At the HSE06 ΔSCF on r2SCAN+rVV10 geometries level, an O atom (in O3; bonded to O, and to Si of the surface) of reacted O3 (turned into CH3O3 (with CH3 from the slab, on Si)) on α-cristobalite SiO2(101) with 4.9 Si-CH3 per nm² (coverage 0.61 per nm²) (remark: its lab check passed, but had no case like this; other products may be lower; less sure, as electrons probably drifted into a level that the hole pulls down) shows a core-level O 1s binding energy (from the vacuum level of the adsorbate-free surface, calibrated to one measured line) of 538.01 eV and a core-level O 1s binding-energy shift (relative to the substrate's own line) of 1.26 eV.